First-principles data

When the (1 0 0) surface plane of FrPbBi (space group Imm2) (t_film = 10.3 Å) is calculated with HSE12, the calculated energy band gap is 1.07 eV.
We ran DFT-PBEsol on a (100) surface slab of Zr2Ni2Sb (ca. 10 Å thick, in the ordered crystal's own setting, outermost Ni sites occupied by Au) and found that its calculated energy band gap is 0.00 eV.
We ran DFT-HSE06 on the (0 1 0) surface plane of Sr2CaGa2Ge2 (space group Immm) (t_film = 11.6 Å) and found that its calculated energy band gap is 0.00 eV.
When Pd3Au3Ag3In4Sn2 (space group R3) is calculated with HISS, the calculated energy band gap is 0.00 eV.